Crystal & Symmetry & System & Functional & Remark & Concentration of defects at which the phonon thermal conductivity at 300 K falls by 10% [cm^-3] & Concentration of defects at which the phonon thermal conductivity at 300 K falls by 50% [cm^-3] \\
\hline
GaN & - & Au atom occupying a Ga lattice site (Au_Ga), direction-averaged, defect charge -2, carrier-phonon scattering not included & r²SCAN + T-matrix and Boltzmann transport & this method missed its lab check on dopants that give free carriers; the defect's scattering is probably a little low & 1.6e+18 & 3.1e+19 \\
zinc-blende InP & F-43m & Cr on In's site, neutral, 3 unpaired electrons & r²SCAN + T-matrix and Boltzmann transport & this method missed its lab check; leaves out scattering by the defect's spin or reorientation; rough, as its electronic state depends on the k-points & 8.6e+17 & 1.3e+19 \\
α-Al₂O₃ & - & Fe interstitial (Feᵢ), neutral charge state, spin moment 2 μB, orientationally averaged & HSE06 (partly with r²SCAN force constants) + T-matrix and Boltzmann transport & the same calculation in r2SCAN missed its lab check; leaves out scattering by the defect's spin or reorientation; may not be converged in the phonon mesh & 1.8e+19 & 2.8e+20 \\
4H-SiC & - & Ru atom occupying a Si lattice site (Ru_Si), 4H polytype, Si(h) site, q = +1, 1 unpaired electron, no phonon-carrier scattering, directionally averaged & r²SCAN + T-matrix and Boltzmann transport & this method missed its lab check on dopants that give free carriers; the defect's scattering is probably a little low; leaves out scattering by the defect's spin or reorientation; rough, as its electronic state depends on the k-points; sensitive to a small gap between the defect's levels & 1.5e+18 & 4.6e+19 \\